According to PBEsol, HfNbWC3 [P3m1] has a ΔHf of -0.53 eV atom⁻¹.
At the PBEsol level, Br4F2Mg3 [I4/mmm] (ε_biax = -1.2% in the (001) plane) shows a mh* (harmonic average over directions) of 1.327 m₀, a strain energy Es of 1.642 meV atom⁻¹ and a mean in-plane normal stress in the tension-positive convention of -0.829 GPa.
At the CHGNet 0.3.0+D3(BJ) (machine-learned potential) level, SSeW [P-3m1] (+1.5% strain along the [11-20] axis, no transverse cell relaxation) shows a frequency of the lowest Γ-point optical mode (negative values denote imaginary frequencies) of 18.86 cm⁻¹.
According to PBE, CsH4LiO5S [Cm] (ε_biax = -3% in the (001) plane) has a static relative permittivity of 6.0.